Formula  Symmetry  Case  Functional  Result
BaCs2O8PbV2  P2_1  -  r2SCAN meta-GGA  volume 19.2 Å³ per atom
LiCu4B9C12N9I5  P1  -  HSE06 hybrid DFT  theoretical band gap 0.93 eV
Br3Cl9Cs4Sn2  Cmm2  temperature: 300  r2SCAN meta-GGA  lattice thermal conductivity in its best direction at 300 K by the Boltzmann equation in r2SCAN 0.37 W/(m K); mean lattice thermal conductivity with one isotope of each element at 300 K by the Boltzmann equation in r2SCAN 0.36 W/(m K); share of the heat-carrying phonons' scattering that is by four-phonon collisions at 300 K by the Boltzmann equation in r2SCAN 20.9 %; free path beyond which half of the heat is carried at 300 K by the Boltzmann equation in r2SCAN 7.4 nm; lattice thermal conductivity along b at 300 K by the Boltzmann equation in r2SCAN 0.37 W/(m K)
Hf3Ge  P42/n  -  r2SCAN meta-GGA  net magnetic moment 0.00 μB per atom